First-principles data

the reaction Ti(CH3)(Cp)* → Ti(Cp)* + CH3* on Al-terminated Al3Ti(110) / harmonic transition-state theory on r²SCAN+rVV10//rev-vdW-DF2 (remark: the same calculation in rev-vdW-DF2 missed its lab check on barriers) / log10 kf(200 °C) in s⁻¹: 9.3 / log10 kf(300 °C) in s⁻¹: 9.9 / log10 kf(400 °C) in s⁻¹: 10.4 / log10 of the backward rate constant in site⁻¹ s⁻¹ at 300 °C and unit coverages: 6.0